Compound  Space group  Theory  Heat of formation [eV atom⁻¹]
BiCuOSe  #129  vdW-DF2  -0.69
InPS₄  #82  HSE06  -0.46